orthorhombic Pca21 HfO₂ in which Y atoms clustered next to one another take 12.5% of the metal sites and 3.12% of the O atoms are removed to balance the charge, no applied stress or strain, modeled with a Hf₂₈Y₄O₆₂ cell | r²SCAN+rVV10 | average effective coordination number of Y 6.5 | average bond length of Y 2.262 Å | average effective coordination number of Hf 6.6 | average bond length of Hf 2.128 Å | average effective coordination number of O 3.4 | average bond length of O 2.139 Å
P42/nmc polymorph of HfO₂ with an overall cation-site Y occupancy of 6.25%, a compensating O-site vacancy fraction of 1.56% and the dopants ordered to fill contiguous cation planes one at a time, perpendicular to the polar polymorph's c axis, no applied stress or strain, modeled with a Hf₃₀Y₂O₆₃ cell | r²SCAN+rVV10 | average effective coordination number of Y 7.6 | average bond length of Y 2.317 Å | average effective coordination number of Hf 6.7 | average bond length of Hf 2.137 Å | average effective coordination number of O 3.4 | average bond length of O 2.146 Å
polar orthorhombic (Pca21) ZrO2 with Y on 6.25% of the cation sites and compensating vacancies on 1.56% of the O sites, (111) film at 0% biaxial strain, one quasi-random Zr30Y2O63 cell | r²SCAN+rVV10 | average effective coordination number of Y 6.4 | average bond length of Y 2.261 Å | average effective coordination number of Zr 6.6 | average bond length of Zr 2.144 Å | average effective coordination number of O 3.4 | average bond length of O 2.148 Å
vacancy-compensated Y-doped Hf₀.₅Zr₀.₅O₂ in the antipolar Pbca structure, 6.25% Y on cation sites, 1.56% V_O on O sites, coherent with the (001) plane of the polar phase at +1% biaxial strain, in its own most stable orientation, one SQS supercell (Hf₁₅Zr₁₅Y₂O₆₃) | r²SCAN+rVV10 | average effective coordination number of Y 6.4 | average bond length of Y 2.262 Å | average effective coordination number of Hf 6.8 | average bond length of Hf 2.138 Å | average effective coordination number of Zr 6.7 | average bond length of Zr 2.151 Å